Simulation summary

compound	space group	functional	E_form [eV atom⁻¹]
Li₄ZnCuAl₂	Cmmm	DFT-HSE06	-0.11